According to SevenNet-l3i5 (machine-learned potential), the (110) surface of Li2LuIn in Fm-3m (9.6 Å film) has a surface energy of 0.5 J/m2.
At the GGA-PBE level, the (110) surface of Heusler TiFe2Sn (6.3 Å film) (remark: doubtful: it includes the strain energy of another functional's geometry) shows a surface energy of 1.9 J/m2.
At the GGA-PBEsol level, the (010) surface of Al4PAsSb2 in Cm (10.4 Å film) shows a surface energy of 0.6 J/m2.
According to r2SCAN meta-GGA, the (100) surface of InAgTe2 in P-421m (14.7 Å film) (remark: doubtful: it includes the strain energy of another functional's geometry) has a surface energy of 0.0 J/m2.
According to CHGNet 0.3.0 (machine-learned potential), the (100) surface of Pb4SnSeTe4 in Imm2 (6.9 Å film) has a surface energy of 0.2 J/m2.
As measured, SiO2 (quartz, P3121) has a mean surface energy of 0.78 J/m² (powder). According to DFT-LDA, the (0001) surface of quartz (SiO2) in P3221 (9.1 Å film) (remark: doubtful: it includes the strain energy of another functional's geometry) has a surface energy of 2.5 J/m2.
At the PET-MAD-S 1.6 (machine-learned potential) level, the (110) surface of HfTiSi2 in P21/m (9.0 Å film) shows a surface energy of 2.3 J/m2.
According to GGA-PBEsol, the (100) surface of HfSiSe in P4/nmm (9.0 Å film) has a surface energy of 1.8 J/m2.
At the SCAN level, the (11-20) surface of ordered Cs0.5Na0.5Cl in R-3m (11.1 Å film) (remark: doubtful: it includes the strain energy of another functional's geometry) shows a surface energy of 0.2 J/m2.
At the GGA-PBEsol level, the (110) surface of FeNiP4 in P2/m (10.0 Å film) (remark: doubtful) shows a surface energy of 1.1 J/m2.
According to WC, the (111) surface of HfRh3 in Pm-3m (9.1 Å film) (remark: doubtful: it includes the strain energy of another functional's geometry) has a surface energy of 2.4 J/m2.
At the GGA-PBE level, the (110) surface of zincblende BAs (16.9 Å film) (remark: doubtful: it includes the strain energy of another functional's geometry) shows a surface energy of 1.5 J/m2.
At the PET-OMAD-S (machine-learned potential) level, the (110) surface of Ti2NbN3 in I4/mmm (8.6 Å film) shows a surface energy of 1.1 J/m2.
At the SevenNet-0 (machine-learned potential) level, the (001) surface of CrB-type VB (5.9 Å film) shows a surface energy of 3.4 J/m2.
According to PET-OMat-S (machine-learned potential), the (110) surface of zincblende GaN (6.4 Å film) has a surface energy of 1.7 J/m2.
At the PET-MAD-S 1.6 (machine-learned potential) level, the (010) surface of InAlN2 in Pna21 (10.0 Å film) shows a surface energy of 1.9 J/m2.
At the MACE-MPA-0 (machine-learned potential) level, the (110) surface of rocksalt CsI (13.9 Å film) shows a surface energy of 0.2 J/m2.
At the GGA-PBE level, the (100) surface of ScCu3 in I4/mmm (5.9 Å film) shows a surface energy of 1.3 J/m2.
At the GGA-PBE level, the (110) surface of Zn2SiO4 phase II (5.0 Å film) (remark: doubtful: it includes the strain energy of another functional's geometry) shows a surface energy of 0.7 J/m2.
At the GGA-PBE level, the (010) surface of ordered Mg0.6Zn0.4O in Immm (8.6 Å film) shows a surface energy of 0.8 J/m2.
According to PET-OMat-S (machine-learned potential), the (100) surface of CoNi2Si6 in Immm (3.8 Å film) has a surface energy of 1.4 J/m2.
At the MEAM (force field) level, the (11-20) surface of AlCo in P-6m2 (5.4 Å film) shows a surface energy of 2.0 J/m2.
At the PET-OMat-S (machine-learned potential) level, the (0001) surface of Mn3Sn in P63/mmc (4.3 Å film) shows a surface energy of 1.2 J/m2.
According to GGA-PBEsol, the (11-20) surface of CuInSe2 in R3m (8.2 Å film) has a surface energy of 0.3 J/m2.